{"compound": "a regular Si-Si bond with added 2 F near the interface of SiO2 on relaxed Si0.5Ge0.5(001)", "system": "0.7 Å into the Si0.5Ge0.5 from interface 2", "method": "HSE06", "remark": "one site in one model; not checked against measurements", "binding energy (positive if bound) relative to 2 separate atoms of interstitial F 8.8 Å into the Si0.5Ge0.5 (Fermi level at the VBM of Si0.5Ge0.5) [eV]": 2.86, "binding energy (positive if bound) relative to 2 separate atoms of interstitial F 8.8 Å into the Si0.5Ge0.5 (Fermi level at mid-gap of Si0.5Ge0.5) [eV]": 3.79, "binding energy (positive if bound) relative to 2 separate atoms of interstitial F 8.8 Å into the Si0.5Ge0.5 (Fermi level at the CBM of Si0.5Ge0.5) [eV]": 2.94}